First-principles data

CaSn2O5 (Cmcm) was studied in r2SCAN shifted to the HSE06 gap, where its na(589 nm) equals 1.88, its RI at 589 nm (along b) equals 1.90 and its refractive index at 589 nm for light polarized along c equals 1.91.
Within r2SCAN+U shifted to the HSE06 gap, Li3Cr3GeO8 (R-3m) is found to have an ordinary refractive index at 589 nm of 2.04 and a refractive index at 589 nm for light polarized along c of 1.87.